formula & space group & case & method & remark & result \\
\hline
gaseous SiF(NMe2)2 & - & name: bis(dimethylamido)fluorosilicon & ωB97M-V//ωB97X-D3(BJ) & - & cation relaxation energy (E$_{relaxed}$ − E$_{neutral}$ geometry) -1.56 eV; anion energy change on optimisation from the neutral molecule's geometry -0.79 eV \\
gas-phase ion-pair formation e⁻ + Zr(NEtMe)4 → Zr(NEtMe)3⁺ (rearranged) + NEtMe⁻ + e⁻ & - & - & PBE0-D3(BJ)//ωB97X-D3(BJ) & not checked against measurements & reaction threshold energy from thermochemistry at 0 K 7.89 eV \\
Cu & #225 & diffusion of the Pd$_{\mathrm{Cu}}$-V$_{\mathrm{Cu}}$ complex, path: the lowest for long-range travel & RPBE & a rival form or path lies close; the same calculation in PBEsol missed its lab check & ΔV$_m$ (> 0 if the migration barrier rises under compression) 1.2 Å³; lowest slope of migration energy vs. tensile biaxial strain in the (111) plane among hop orientations -32 meV/%; highest slope of migration energy vs. tensile biaxial strain in the (111) plane among hop orientations 7 meV/%; min. dE_m/dε over orientations (uniaxial stress ∥ [100], tensile ε > 0) -57 meV/%; largest (most positive) strain coefficient of the migration energy among orientations, under uniaxial tension along [100] 26 meV/% \\
MoOCl$_2$ adsorbed on the Si-terminated Mo$_3$Si(110) surface & - & - & optB88-vdW//rev-vdW-DF2 & the same calculation in rev-vdW-DF2 missed its lab check on binding energies; some starts fell apart, so it may be short-lived & free energy of adsorption with harmonic vibrational contributions at 200 °C and 10 Pa -2.29 eV; free energy of adsorption with harmonic vibrational contributions at 300 °C and 10 Pa -1.99 eV; free energy of adsorption with harmonic vibrational contributions at 400 °C and 10 Pa -1.69 eV \\
the aqueous cleavage of the Zn-O bond of Zn(OH)(H2O)2-OIn(OH)2(H2O) (a cluster model of an oxide of In, Ga, Zn or Sn, such as IGZO or ITO) by acid hydrolysis with H3O⁺ & - & 3 further explicit waters, etchant at 1 mol/L, hydrolysis & r²SCAN-D4/SMD//B3LYP-D4 & this method missed its lab check; the metal has fewer neighbors than in many solids, so may react far more easily than its film; the metal may hold too few waters; ωB97M-V's barriers on metals are below measured ones; forms with a further bridge, which can be much lower, were left out & Gibbs energy of activation at 25 °C taken as the largest increase from the reactants or any preceding minimum 28.4 kJ/mol; lg(k/s⁻¹) per bond from Eyring theory at 25 °C and c(etchant) = 1 mol/L 7.8 \\
melt-quenched amorphous InGaZnO$_4$ (quench rate 270 K/ps) & - & O atom (bonded to 3 In; 3.90 Å from the defect) at interstitial H (charge -1; as H on metal; nearest metals In at 1.8 Å, In at 2.8 Å, Zn at 3.1 Å, Ga at 3.1 Å and Zn at 3.3 Å) & LAK on r²SCAN geometries & such values missed their lab check; a learned potential made the glass; usually not the lowest form at this charge & ¹⁷O C_Q 3.53 MHz \\
4H-SiC(0001), with one OH on each top Si atom, after replacing 12.2 OH per nm² by F & - & removal of one surface atom as SiF(g), 0.98 nm² cell & HSE06//r²SCAN+rVV10 & not checked against measurements; a rebuilt layer, which a real surface needn't reach; an upper bound; on the hexagonally stacked one of this polytype's two terraces; the starting surface has a lower form & E$_{rem}$, lowest value among the sites found, any ligands sourced from the surface 9.46 eV \\
β-Si3N4(0001) with 6.0 NH2 and 6.0 NH per nm² & - & band of the C-H stretch of CH3 bonded to N (the highest in wavenumber of 3 such; one mode per cell) at the reacting site after the step N-H* + SiMe2(NMe2)2 → N-SiMe(NMe2)2* + CH4, 1.5 nm² cell & GGA-PBEsol & not checked against measurements; the product may have lower forms; rough, from few k-points & per-cell infrared absorption intensity summed over x and y in the surface plane 0.5 km/mol \\
amorphous indium gallium oxide with an atomic In:Ga ratio of 3:1 & - & In atom (neighbours O at 2.05, 2.11, 2.12, 2.20, 2.23 and 2.27 Å; nearest metal Ga at 2.85 Å; 2.73 Å from the defect) at interstitial H (charge +1; as a hydroxyl; nearest metals In at 2.5 Å, In at 2.7 Å, In at 2.7 Å, In at 2.9 Å and In at 3.0 Å) & HSE06 ΔSCF on r²SCAN geometries & not checked against measurements; a learned potential made the glass; includes a lasting rearrangement of the glass; without the cell's charged background, about 0.2 eV higher per unit of positive charge & In 3d XPS binding energy shift vs. the mean over In atoms in the defect-free film -0.46 eV \\
dipolar dissociation (DD) channel e⁻ + YI$_2$(OH) → I⁻ + [YI(OH)]⁺ + e⁻ (gas phase) & - & - & r²SCAN-D4//ωB97X-D3(BJ) & not checked against measurements & reaction threshold energy from thermochemistry at 0 K 6.94 eV \\
amorphous indium gallium oxide with an atomic In:Ga ratio of 1:1 & - & O atom (bonded to 2 In and 1 Ga; 3.74 Å from the defect) at interstitial H (charge -1; as a hydroxyl; nearest metals Ga at 2.5 Å, In at 2.7 Å, Ga at 2.8 Å, In at 3.1 Å and Ga at 3.3 Å) & HSE06 on r²SCAN geometries & such values missed their lab check; a learned potential made the glass; it may ionize in a larger cell; metals trap two of the electrons, and in HSE06 such forms are almost never as stable as charge +1; includes a lasting rearrangement of the glass & ¹⁷O C_Q 5.56 MHz \\
monoclinic HfO$_2$ & #14 & Cu$_{\mathrm{i}}$ defect, optimal growth conditions for doping, Cu at 0 eV on a chemical-potential scale where the pure element is 0 & r²SCAN with HSE06 band edges & a lower state may be missing; not checked against measurements & defect formation energy of the +3 charge state for E$_F$ at the valence band edge -3.45 eV; defect formation energy of the +2 charge state for E$_F$ at the valence band edge -2.53 eV; defect formation energy of the +1 charge state for E$_F$ at the valence band edge -0.23 eV; defect formation energy of the 0 charge state for E$_F$ at the valence band edge 4.59 eV; defect formation energy of the -1 charge state for E$_F$ at the valence band edge 9.16 eV; formation energy with the Fermi level at midgap 2.62 eV \\
amorphous indium gallium zinc oxide with an atomic ratio of In:Ga:Zn = 1:3:2 & - & Zn atom (bonded to 5 O at 2.02 to 2.37 Å), quenched sample no. 5, free of defects & r²SCAN with semicore states & such values missed their lab check; a learned potential made the glass & ⁶⁷Zn NQCC (C_Q) 20.6 MHz \\
Be-doped m-HfO$_2$ (P21/c), 6.25 cat% Be, with 3.12% compensating O vacancies & - & no applied stress, one SQS realization with cell contents Hf$_{30}$Be$_2$O$_{62}$ & DFT-LDA & not checked against measurements & energy relative to the polar orthorhombic Pca2_1 phase -54.6 meV per formula unit \\
the gas-phase dissociative electron attachment e⁻ + EtCOMe → CH3CHC(O)CH3 + H⁻ & - & parent molecule: 2-butanone & r²SCAN-D4//ωB97X-D3(BJ) & not checked against measurements & reaction threshold energy from thermochemistry at 0 K 2.90 eV \\
polar orthorhombic (Pca21) Hf0.5Zr0.5O2 with La on 3.12% of the cation sites and Ta on 3.12% of the cation sites & - & stress-free, one quasi-random Hf15Zr15LaTaO64 cell, uniform polarization reversal with the polar and spacer layers swapping roles & HSE06 on r²SCAN+rVV10 geometries & another path to the same state is lower & theoretical E$_{gap}$ (at the transition state) 5.73 eV \\
an isolated pair of neutral Ar and Mo atoms & - & lowest electronic state found, positive if the Mo end is positive & scalar-relativistic r²SCAN & - & dipole moment with the atoms 0.25 Å apart 0.27 D; dipole moment with the atoms 0.3 Å apart -0.28 D; dipole moment with the atoms 0.35 Å apart -1.19 D; dipole moment with the atoms 0.4 Å apart -0.04 D; dipole moment with the atoms 0.45 Å apart -0.17 D; dipole moment with the atoms 0.5 Å apart -0.47 D \\
dried amorphous SiO2, with strained, exposed Si and 1.4 free OH per nm² & - & gain peak (mostly the antisymmetric deformation of CH3 bonded to Si) in the infrared difference spectrum (after less before, reacting groups only, field normal to the surface, 20 cm-1 line width) of the step O-H* + SiMe3(NMe2) → O-SiMe3* + HNMe2, 1.5 nm² cell & r²SCAN+rVV10 & not checked against measurements; one small patch, and a learned potential made the glass; the product may have lower forms & increase in infrared intensity per cell (equivalent single line of the same height) 4.3 km/mol \\
zinc-blende InP & F-43m & Al migration by the vacancy mechanism, path: the lowest for long-range travel, on In's site, paired with a vacancy of In, charge -3 & GGA-PBEsol & the same calculation in r2SCAN missed its lab check & lowest eigenvalue of the saddle-point elastic dipole tensor relative to the orientation-averaged ground state (positive for lattice expansion) -4.1 eV; ΔP$_2$ (ΔP$_1$ ≤ ΔP$_2$ ≤ ΔP$_3$), principal values of the saddle-point elastic dipole minus the orientation-averaged ground-state dipole, positive = expansive -2.1 eV; largest principal value of the saddle-point elastic dipole tensor relative to the orientationally averaged ground-state dipole tensor (positive for lattice expansion) 3.7 eV \\
formation of [Ru(NH$_2$OH)(H$_2$O)$_5$]²⁺ from [Ru(H$_2$O)$_6$]²⁺ and NH$_2$OH in aqueous solution with release of H$_2$O & - & ligand, in any protonation state: hydroxylamine & ωB97M-V/SMD//B3LYP-D4 with 12 explicit outer waters plus a DLPNO-CCSD(T) correction found without them & the same calculation in ωB97M-V/SMD missed its lab check; the method's mean absolute error on like measurements is 2.3 log units; a structure keeps a stray imaginary mode & binding constant expressed as log10 K at 25 °C 10.2 \\
V_O defect in amorphous In-Ga-Zn oxide, In/Ga/Zn = 2/3/1 & - & mean over samples, Fermi level at the conduction band minimum, against ½O$_2$ & HSE06 hybrid DFT & a learned potential made the glass; not checked against measurements & formation energy of the most favorable site in the +2 charge state 2.10 eV; formation energy of the most favorable site in the 0 charge state 2.46 eV \\
Si(111) surface with its remaining dangling bonds terminated by H & - & reaction Br* + H* → HBr(g) (recombinative desorption) at two neighbouring top atoms (Si-Br and Ge-H), 1.15 nm² surface cell & r²SCAN+rVV10 & the saddle may be that of another motion & d(Br–H) at the TS (bond formed) 1.43 Å; transition-state interatomic distance of the Ge–H bond broken in the reaction 4.59 Å; transition-state interatomic distance of the Si–Br bond broken in the reaction 2.74 Å; lower-bound estimate of the transition structure's imaginary frequency 204 cm^-1 \\
a single Al adatom on Al(111) & - & - & RPBE & the same calculation in r2SCAN+rVV10 missed its lab check on barriers & adatom migration barrier for hopping in the most favorable direction 0.038 eV \\
amorphous In-Ga-Zn oxide (In:Ga:Zn = 5:1:6) & - & In atom (bonded to 4 O and 1 H; to 4 O without the defect; 1.88 Å from the defect) at an O vacancy holding two H (charge 0; as two H on metals; the missing O was bonded to 2 In and 1 Ga; nearest metals Ga at 1.8 Å, In at 2.1 Å, Zn at 3.0 Å, In at 3.2 Å and Zn at 3.4 Å) & r2SCAN meta-GGA & such values missed their lab check, which had only other elements; a learned potential made the glass; includes a lasting rearrangement of the glass & ¹¹⁵In NMR quadrupolar coupling parameter C_Q -226 MHz; quadrupole asymmetry parameter η 0.54 \\